DFT results

Within vdW-DF-cx, ordered Rb0.5Na0.5MgF3 (P4/mmm) (remark: doubtful: it includes the strain energy of another functional's geometry) is found to have a RbMgF3–NaMgF3 mixing energy (Pm-3m endmembers as reference) of 5.685 meV atom⁻¹.